Calculated properties

r2SCAN predicts that ordered Sn₀.₅Ge₀.₂₅Si₀.₂₅ (P3m1) has a lattice constant a of 4.272 Å, a lattice constant c of 14.17 Å, a density of 5.015 g/cm³ and a mean distance to the nearest neighbour of 2.573 Å.
r2SCAN predicts that MgPd₂Cu (P4/mmm) has a formation energy of -0.5 eV per atom.
PET-MAD-S 1.6 (machine-learned potential) predicts that PdGa (Pnma) (using the PdSn cell parameters) (remark: without LO-TO splitting) has a highest zone-center phonon of 144 cm⁻¹.
DD-r²SCANH gives KHI₂ (I4/mcm) a calculated band gap of 6.0 eV.
GAM gives ordered AlP₀.₂₅As₀.₅Sb₀.₂₅ (P4̄2m) (+2.4% strain along the [110] axis, no transverse cell relaxation) an energy relative to the unstrained cell of 4.929 meV/atom and a uniaxial stress, positive in tension of 2.707 GPa.
r2SCAN predicts that fcc platinum has a bulk modulus of 274 GPa. Experiment gives it a bulk modulus of 279 GPa.
GFN1-xTB (tight binding) predicts that ordered Sn₀.₆Ge₀.₄ (Imm2) (remark: without LO-TO splitting) has a highest zone-center phonon of 229 cm⁻¹.
PBEsol predicts that Ag2CdGeS4 (I-42m) (+1% uniaxial strain along [100]) (remark: without LO-TO splitting) has a highest zone-center phonon of 363 cm⁻¹.